Computed values

[r²SCAN+rVV10] C20H22O4 (space group C2): nearest-neighbour bond length d(C–H) = 1.08 Å, nearest-neighbour bond length d(C–O) = 1.22 Å, nearest-neighbour spacing d(C–C) = 1.34 Å
[r²SCAN+rVV10] AgSnTeSe4 (space group Imma): nearest-neighbour bond length d(Ag–Se) = 2.62 Å, nearest-neighbour bond length d(Sn–Se) = 2.79 Å, nearest-neighbour bond length d(Te–Se) = 2.80 Å